First-principles data

Hf3Si2 (space group P4/mbm) | LDA (VWN) | density of states within about 0.4 eV of the Fermi energy 0.673 states/eV per atom
Sr3CaZn4 (space group P4/mmm), substitutional W impurity at the Ca site (WCa), on 1 of 4 sublattice sites | AM05 | density of states within about 0.4 eV of the Fermi energy 0.692 states/eV per atom
Sc4WRu5 (space group P4/mmm), neutral W on the Ru site (WRu) (site 1 of 3), cell size N_atoms = 40 | PBEsol | density of states within about 0.4 eV of the Fermi energy 0.690 states/eV per atom
MoFe2Pt3 (space group P4/mmm), (110) slab, 3.8 Å thick film | HSEsol | net magnetization 1.3 μB per atom
LiCdPSe4 (space group I-4), (100) slab, 12.4 Å thick film | HSE06 | computed electronic band gap 2.9 eV
Ag2CuSbSe4 (space group I-42m), substitutional Mg impurity at the Ag site (MgAg), on 1 of 8 sublattice sites | PBEsol | substitution energy -2.0 eV
BaAl2S4, (100) slab, approximately 8 Å thick, indexed in the ordered unit cell, with Te on the outermost S sites | r²SCAN | ionization potential (IP) 6.1 eV
Pt4CuAl3 (space group C2/m), substitutional Ga impurity at the Al site (GaAl) (next to 4 Al and 8 Pt), on 1 of 12 sublattice sites | r²SCAN+SOC | density of states within about 0.4 eV of the Fermi energy 0.230 states/eV per atom
La2Cu2Ga (space group Immm) | PBEsol | bulk modulus B 70 GPa
Ru3RhAl4 (space group P4/mmm) | PBEsol | atomic volume 13 Å^3/atom
BeAg2SnTe2S2 (space group C2) | PET-OMat-S (machine-learned potential) | atomic volume 26 Å^3/atom
K2Pd3Te4 (space group Fmmm), (001) slab, 6.7 Å thick film | HSEsol | ionization potential (IP) 3.9 eV
Fe3CoPt2Ni2 (space group Pmmm), substitutional Cu impurity at the Fe site (CuFe) (next to 4 Fe, 4 Ni and 4 Pt), on 1 of 12 sublattice sites | r²SCAN | substitution energy 0.3 eV
La2Ir4AlSn3 (space group P-4m2), neutral Al-on-Ir antisite (site 3 of 3), 30-atom cell, from the pure elements | r²SCAN+SOC | formation energy 0.8 eV
Zr2Sn2S3Se5 (space group P3m1), neutral Sn on the Se site (SnSe) (site 5 of 5), relative to the pure elements, supercell of 36 atoms | r²SCAN+rVV10 | formation energy 3.7 eV
ScIn2Ga2N5 (space group Cm), neutral In on the Ga site (InGa) (site 2 of 2), cell size N_atoms = 30 | DD-r²SCANH | computed largest eigenvalue gap in the neighborhood of the Fermi level 2.402 eV | computed energy gap between occupied and unoccupied states 2.402 eV
2H-MoTe2 (space group P63/mmc), Li substituting for Mo, 1 in 8 | HSE06 (remark: doubtful) | total magnetization of the cell 1 μB
PdFe3CuNi2 (space group P1) | PBEsol | atomic volume 12 Å^3/atom
YCuSTe (space group P21/c) | r²SCAN | ΔE_f -1.4 eV/atom
Nb2C (space group P-3m1), (10-10) slab, 8.1 Å thick film | PBEsol | surface energy 3.4 J/m^2
Ga3Al3N4As2 (space group P3m1), Sn substituting for Al (next to 3 N), 1 in 9 | r²SCAN | density of states within about 0.4 eV of the Fermi energy 0.082 states/eV per atom
Cd5SSe4 (space group I-4m2), (100) slab, 8.5 Å thick film | HSE06 | surface energy 0.3 J/m^2
YScCu2Ga2 (space group P-3m1), substitutional Pb impurity at the Ga site (PbGa), on 1 of 12 sublattice sites | r²SCAN | density of states within about 0.4 eV of the Fermi energy 0.472 states/eV per atom
BaAg2VS4 (space group I222), (010) slab, 3.5 Å thick film | HSE06 | computed electronic band gap 2.1 eV
In3Ga4P5As2 (space group Cm) | MS1 | computed largest eigenvalue gap in the neighborhood of the Fermi level 0.614 eV | computed energy gap between occupied and unoccupied states 0.614 eV
BaNbNiAs2 (space group I-4m2), neutral Ni interstitial, 25-atom cell, from the pure elements | LDA (remark: doubtful: it includes the strain energy of another functional's geometry) | formation energy -0.5 eV
Sn6Te4Se (space group C2) | r²SCAN | density 6.289 g/cm^3 | mean nearest-neighbor separation 2.983 Å | unit cell dimension a 7.189 Å | unit-cell edge length b 13.87 Å | c 7.524 Å | β (conventional cell) 113.6 deg
Rh3Sn (space group I4/mmm), (100) slab, 4.0 Å thick film | SCAN+rVV10 | work function 4.8 eV
Rh3Pt7 (space group C2/m), (100) surface, 13.7 Å film | SOGGA (remark: doubtful: it includes the strain energy of another functional's geometry) | surface energy 2.6 J/m^2
BaPtZn3 (space group Cmc21), (010) slab, 18.0 Å thick film | r²SCAN+SOC | density of states within about 0.2 eV of the Fermi energy 0.467 states/eV per atom
GeBi2S2Te2 (space group R3m) | LDA | atomic volume 27 Å^3/atom
FeNi5P (space group P4/mmm), substitutional Mn impurity at the Fe site (MnFe), on 1 of 4 sublattice sites | r²SCAN | substitution energy -0.5 eV